Within HSE, AlGa4PN3Sb (Cm, monoclinic) (remark: doubtful: the cell and its end members may not have kept one structure) is found to have an energy of mixing ΔE_mix (reference states: Ga4AlP4Sb and Ga4AlN4Sb, both in space group Imm2) of 99.09 meV per atom.